Simulation summary

compound & system & functional & remark & result \\
\hline
iPrOH adsorbed on amorphous Al2O3 with 7.2 F per nm² & coverage 0.90 per nm², intact & HSE06-D3//r2SCAN+rVV10 & not checked against measurements; one small patch, and a learned potential made the glass; the surface is metastable, as it has a lower form & binding energy to the surface (negative if bound) -1.70 eV \\
GaMe3 adsorbed on bare monoclinic HfO2(001) & coverage 0.95 per nm², intact & RPBE-D3//r2SCAN+rVV10 & not checked against measurements; the surface is metastable, as it has a lower form & binding energy to the surface (negative if bound) -1.07 eV \\
(2,4-dimethylpentadienyl)(ethylcyclopentadienyl)ruthenium adsorbed on dried amorphous SiO2, with strained, exposed Si and 1.4 free OH per nm² & coverage 0.69 per nm², intact & RPBE-D3//r2SCAN+rVV10 & the same calculation in r2SCAN+rVV10 missed its lab check; one small patch, and a learned potential made the glass; the surface is metastable, as it has a lower form & binding energy to the surface (negative if bound) -0.96 eV \\
SiH$_2$Cl$_2$/β-Si$_3$N$_4$(0001) with 6.0 NH$_2$ and 6.0 NH per nm² & coverage 0.67 per nm², intact & RPA+rSE@PBEsol//r2SCAN+rVV10 & not checked against measurements & binding energy to the surface (negative if bound) -0.55 eV \\
SiHCl$_3$ on a Si(100)-(2×1) slab whose dimer atoms each carry one H & coverage 0.85 per nm², intact & HSE06-D3//r2SCAN+rVV10 & not checked against measurements & binding energy to the surface (negative if bound) -0.46 eV \\
Ru(acac)3 adsorbed on Ru(0001) precovered with 5.7 NH per nm² & 1.59 nm² cell, acac: acetylacetonate & optB88-vdW//rev-vdW-DF2 & the same calculation in rev-vdW-DF2 missed its lab check on clean surfaces & ΔE$_{ads}$ (negative for stable adsorption) -1.84 eV; change in adsorption energy relative to the clean surface (positive = weaker binding) 1.24 eV \\
CF$_3$COOH-adsorbed hydroxylated m-ZrO$_2$ ($\bar{1}$11) surface, 4.5 bridging OH groups/nm² & coverage 0.75 per nm², intact & r2SCAN+rVV10 & not checked against measurements; at best metastable, as a reacted form is lower in r2SCAN+rVV10; a bond of the surface opens & binding energy to the surface (negative if bound) -1.57 eV \\
SiH$_3$Cl on Ir(111) bearing a (2×2) quarter layer of O at fcc sites & coverage 0.98 per nm², intact & r2SCAN+rVV10 & not checked against measurements; at best metastable, as a reacted form is lower in r2SCAN+rVV10 & binding energy to the surface (negative if bound) -0.73 eV \\
C6H6 adsorbed on Mo(110) precovered with 11.4 O per nm² & 1.75 nm² cell & optB88-vdW//rev-vdW-DF2 & the same calculation in rev-vdW-DF2 missed its lab check on clean surfaces; the layer has a lower arrangement that the search missed & ΔE$_{ads}$ (negative for stable adsorption) -0.91 eV \\
Co(acac)3 adsorbed on Co/Si-terminated CoSi(100) precovered with 15.4 Si per nm² & 1.56 nm² cell, acac: acetylacetonate & rev-vdW-DF2 & this method missed its lab check on clean surfaces; the surface itself rearranges; the layer is metastable & ΔE$_{ads}$ (negative for stable adsorption) -1.04 eV; change in adsorption energy relative to the clean surface (positive = weaker binding) 1.12 eV \\
H$_2$O adsorbed on AlN(10$\bar{1}$0) with one OH on each top Al and one H on each top N & coverage 1.08 per nm², intact & HSE06-D3//r2SCAN+rVV10 & not checked against measurements; the surface is metastable, as it has a lower form & binding energy to the surface (negative if bound) -0.56 eV \\
SiI$_4$ surface species on a CoSi$_2$(111) slab with silicon termination & - & RPBE//rev-vdW-DF2 & the same calculation in rev-vdW-DF2 missed its lab check & ΔE$_{ads}$ (negative for stable adsorption) 0.32 eV; formation energy referenced to gas-phase HI, SiH$_4$ and H$_2$ -2.00 eV \\
TiN(111) with a full layer of O in place of the next N layer, with adsorbed NH$_3$ & coverage 1.08 per nm², intact & r2SCAN+rVV10 & not checked against measurements; an idealized termination & binding energy to the surface (negative if bound) -0.70 eV \\
N$_2$H$_4$ adsorbed on the Rh(111) surface precovered with 4.0 × 10^14 Cl atoms/cm² & 1.01 nm² cell & r2SCAN+rVV10//rev-vdW-DF2 & the same calculation in rev-vdW-DF2 missed its lab check on clean surfaces; the slab's lower magnetic state isn't used & ΔE$_{ads}$ (negative for stable adsorption) -1.89 eV; change in adsorption energy relative to the clean surface (positive = weaker binding) -0.13 eV \\